First-principles data

When AlBN2 (Pmc2_1, no. 26) is calculated with HSE06, the enthalpy of formation is -1.13 eV/atom.